With r2SCAN meta-GGA, we obtain for Pd2YCaSi4 [Amm2] a number of electrons in occupied 4d states per Y atom of 2.1, an Y 4d-band center vs. EF (occupied states) of -2.66 eV, a number of electrons in occupied 4d states per Pd atom of 9.3, a Pd 4d-band center vs. EF (occupied states) of -4.42 eV, a number of electrons in occupied 3p states per Si atom of 3.0 and a Si 3p-band center vs. EF (occupied states) of -3.55 eV.

With r2SCAN+rVV10, we obtain for Sr2RbCs2Br7 [I4/mmm] a number of electrons in occupied 5p states per Cs atom of 6.0, a Cs 5p-band center vs. VBM (occupied states) of -6.67 eV, a number of electrons in occupied 4p states per Rb atom of 6.0, a Rb 4p-band center vs. VBM (occupied states) of -9.66 eV, a number of electrons in occupied 4p states per Br atom of 5.8 and a Br 4p-band center vs. VBM (occupied states) of -0.87 eV.

With r2SCAN meta-GGA, we obtain for SrGaAl [P4/nmm] a number of electrons in occupied 4s states per Ga atom of 1.3, a Ga 4s-band center vs. EF (occupied states) of -6.19 eV, a number of electrons in occupied 4p states per Ga atom of 2.8, a Ga 4p-band center vs. EF (occupied states) of -2.42 eV, a number of electrons in occupied 3p states per Al atom of 2.1 and an Al 3p-band center vs. EF (occupied states) of -3.75 eV.

With r2SCAN+rVV10, we obtain for InGdTe2 [R-3m] a number of electrons in occupied 5s states per Te atom of 1.7, a Te 5s-band center vs. VBM (occupied states) of -11.78 eV, a number of electrons in occupied 5p states per Te atom of 4.5 and a Te 5p-band center vs. VBM (occupied states) of -3.31 eV.

With r2SCAN+rVV10, we obtain for C18H10Cl2CuN4 [P-1] a number of electrons in occupied 1s states per H atom of 0.7, a H 1s-band center vs. VBM (occupied states) of -6.01 eV, a number of electrons in occupied 3p states per Cl atom of 5.6 and a Cl 3p-band center vs. VBM (occupied states) of -1.70 eV.

With r2SCAN meta-GGA, we obtain for Ga2Zn3Cu4 [R-3m] a number of electrons in occupied 3d states per Cu atom of 9.8, a Cu 3d-band center vs. EF (occupied states) of -3.65 eV, a number of electrons in occupied 3d states per Zn atom of 10, a Zn 3d-band center vs. EF (occupied states) of -7.78 eV, a number of electrons in occupied 4s states per Ga atom of 1.3 and a Ga 4s-band center vs. EF (occupied states) of -6.78 eV.

With r2SCAN meta-GGA, we obtain for V5GeSi2 [I4/mcm] a number of electrons in occupied 3d states per V atom of 4.0, a V 3d-band center vs. EF (occupied states) of -2.07 eV, a number of electrons in occupied 4s states per Ge atom of 1.4, a Ge 4s-band center vs. EF (occupied states) of -9.78 eV, a number of electrons in occupied 4p states per Ge atom of 3.2 and a Ge 4p-band center vs. EF (occupied states) of -3.76 eV.

Calculations on AgCeAs2 [P4/nmm] with r2SCAN meta-GGA yield a number of electrons in occupied 5d states per Ce atom of 2.2, a number of electrons in occupied 4f states per Ce atom of 1.1, a Ce 4f-band center vs. EF (occupied states) of -0.42 eV, a number of electrons in occupied 4d states per Ag atom of 9.8, an Ag 4d-band center vs. EF (occupied states) of -4.85 eV and a number of electrons in occupied 4s states per As atom of 1.6.

With r2SCAN meta-GGA, we obtain for Gd2W2O9 [Cmcm] a number of electrons in occupied 2p states per O atom of 4.8 and an O 2p-band center vs. VBM (occupied states) of -2.56 eV.

Calculations on In4RhY [Cmcm] with r2SCAN meta-GGA yield a number of electrons in occupied 5p states per In atom of 2.0 and an In 5p-band center vs. EF (occupied states) of -3.22 eV.

Calculations on Sr2CdPtO6 [P21/c] with r2SCAN meta-GGA yield a number of electrons in occupied 4d states per Cd atom of 9.9, a Cd 4d-band center vs. EF (occupied states) of -7.02 eV, a number of electrons in occupied 5d states per Pt atom of 7.1, a Pt 5d-band center vs. EF (occupied states) of -5.09 eV, a number of electrons in occupied 2p states per O atom of 5.1 and an O 2p-band center vs. EF (occupied states) of -2.45 eV.

With r2SCAN+U, we obtain for Fe4As5O13 [P-1] a number of electrons in occupied 3d states per Fe atom of 5.8, a Fe 3d-band center vs. VBM (occupied states) of -5.95 eV, a number of electrons in occupied 4s states per As atom of 1.3, an As 4s-band center vs. VBM (occupied states) of -7.72 eV, a number of electrons in occupied 4p states per As atom of 1.7 and an As 4p-band center vs. VBM (occupied states) of -4.60 eV.